crystal	symmetry	case	theory	remark	result
Fe$_{2}$MoNi$_{2}$	No. 12	-	PBEsol	-	near-Fermi-level density of states (DOS, window half-width ≈ 0.4 eV) 1.049 states/eV per atom; electron spin polarization in an energy window around E$_{F}$ -21.62 %; largest atomic spin magnetic moment 2.307 Bohr magnetons
Ni2AuSn	-	(110) film, about 9 Å thick, with Bi for the outermost Sn	PBEsol	-	nearest-neighbor distance averaged over all atoms 2.575 Å; thickness excluding van der Waals radii 7.591 Å; shortest interatomic distance between a substituted site and the remainder of the film 2.711 Å
Ba$_{2}$AlAs	-	(010) film, about 8 Å thick (on the ordered crystal's own axes), with Ga for the outermost Al	LDA	-	computed VBM–CBM gap 0.00 eV
Fe$_{4}$Ni	No. 12	-	PET-OMat-S (machine-learned potential)	-	cell volume per atom 11.5 A^3/atom
MnP	-	(001) film, about 9 Å thick, with As for the outermost P	PBE	-	nearest-neighbor distance averaged over all atoms 2.301 Å; thickness excluding van der Waals radii 8.478 Å; shortest interatomic distance between a substituted site and the remainder of the film 2.458 Å
ZrTa$_{4}$C$_{5}$	No. 71	-	PBE	-	cell volume per atom 11.5 A^3/atom
rutile GeO2	P42/mnm	(100) surface, 11.2 Å film	RPBE	doubtful: it includes the strain energy of another functional's geometry	γ$_{surf}$ 0.52 J/m^2
ZrTi4N5	Immm	-	MACE-MPA-0 (machine-learned potential)	-	lowest zone-center optical phonon frequency (negative if imaginary) 135.2 cm⁻¹
Hg4TeS3	P-43m	-	PBE0	-	computed widest DOS gap near the Fermi level E$_{F}$ 0.758 eV; computed E$_{LUMO}$ − E$_{HOMO}$ 0.758 eV
TiAu$_{2}$	-	(001) film, about 13 Å thick, with Pd for the outermost Au	PBEsol	-	WF 4.95 eV
BaSr (010) surface	No. 65	6.7 Å film	MACE-MPA-0 (machine-learned potential)	-	γ$_{surf}$ 0.25 J/m^2
Pb2ZrTiO6	P4mm	Nb substituting for Zr, 1 in 4	PBE	doubtful	total magnetization of the cell 0.000 Bohr magnetons; largest atomic spin magnetic moment 0.000 Bohr magnetons
Sb2Te3	R-3m	sheet, 3 layers	LDA	-	EA 4.63 eV
TiSnS$_{4}$	No. 74	-	LDA	doubtful: it includes the strain energy of another functional's geometry	E$_{f}$ -0.90 eV per atom
Zn$_{2}$SeTe	No. 115	bismuth incorporated on the tellurium sublattice, 1 in 8	PBE	-	a-axis length 4.209 Å; unit-cell parameter c 5.973 Å; average distance from the dopant site to its 4 nearest neighbors 2.663 Å; relative change in volume per atom 0.551 %
Pr$_{2}$Co$_{2}$I	No. 194	-	LDA	-	magnetic moment per atom 0.00 Bohr magnetons per atom